Simulation summary

Bi1 Fe1 O6 Pb1 Ti1 [Imm2, orthorhombic] by LDA → total magnetic moment per atom 0.50 μB/atom
Mg1 O4 Zn3 [P3m1, trigonal], +3% axial strain in the [0001] direction by PBEsol → lowest q = 0 optical phonon frequency ν_opt (minus sign if imaginary) 75.25 cm⁻¹
Pd (palladium) [Fm-3m, cubic] by PBEsol → density of states N(E) averaged over approximately EF ± 0.2 eV 2.122 states/eV per atom, Fermi-surface average of vF 2.970 10⁵ m/s
Si7 Sn1 [P-43m, cubic] by revPBE → lowest q = 0 optical phonon frequency ν_opt (minus sign if imaginary) 99.99 cm⁻¹
L12 TiPd3 [Pm-3m, cubic] by WC (remark: doubtful) → density of states N(E) averaged over approximately EF ± 0.2 eV 0.325 states/eV per atom
Nb1 O10 Ta3 [Pm, monoclinic], biaxially strained by -2.4% in the (001) plane by PBE0@PBE → theoretical minimum vertical band gap 5.465 eV
Cu1 O1 Te1 Y1 [Pmm2, orthorhombic] by SevenNet-0 (machine-learned potential) → lowest q = 0 optical phonon frequency ν_opt (minus sign if imaginary) 36.89 cm⁻¹
Al1 Au1 O4 Zn1 [R3m, rhombohedral] by MACE-MPA-0 (machine-learned potential) → lowest q = 0 optical phonon frequency ν_opt (minus sign if imaginary) -225.3 cm⁻¹